Simulation summary

At the r²SCAN shifted to the HSE06 gap level, CuAsO4 (C2/c) shows a zero-frequency electronic refractive index of 2.11, an ion-clamped dielectric constant of 4.43, a refractive index n (λ = 589 nm) of 2.28, a long-wavelength birefringence of 0.271, a birefringence at 589 nm of 0.305 and a photon energy at which the direct absorption coefficient reaches 1 μm⁻¹ of 2.93 eV.
At the r²SCAN level, Na3FeS3 (P21/c) shows a Vzz(Fe) of 3.27 ×10²¹ V/m² and an electric field gradient asymmetry η at the iron nucleus of 0.32.
According to r²SCAN, Cu2MnGaSe4 (I-4) has a total magnetic moment per atom of 0.5 μB per atom.
According to r²SCAN+rVV10, C8H13ClN4O3 (C2) has an electron effective mass at 11° from the a axis of 10 mₑ and a me* along b of 39 mₑ.
At the r²SCAN+rVV10 level, NiVTe4 (C2/m) shows a number of electrons in occupied 5p states per Te atom of 4.3 and a centroid of the occupied Te 5p PDOS (EF = 0) of -2.97 eV.
According to r²SCAN+rVV10, C7H5AgN4 (P2_1/c) has an electron effective mass for density of states calculations of 2.0 mₑ, an effective density of states at the conduction band edge at 300 K of 7.4e+19 cm^-3, an energy separation to the next conduction band of 0.20 eV, a hole effective mass mh* of 31 mₑ, a valence-band density-of-states effective mass of 21 mₑ and a 300 K effective density of valence-band states NV of 2.4e+21 cm^-3.
According to r²SCAN, AlRuF6 (R-3) has a site-averaged Ru spin moment (incl. induced contributions) of 1 Bohr magnetons.
According to r²SCAN, Sc6As2TeSe3 (C2/m) has a number of electrons in occupied 3d states per Sc atom of 1.9, a centroid of the occupied Sc 3d PDOS (EF = 0) of -3.17 eV, a number of electrons in occupied 4s states per As atom of 1.6, a centroid of the occupied As 4s PDOS (EF = 0) of -11.76 eV, a number of electrons in occupied 4p states per As atom of 4.1 and a centroid of the occupied As 4p PDOS (EF = 0) of -3.61 eV.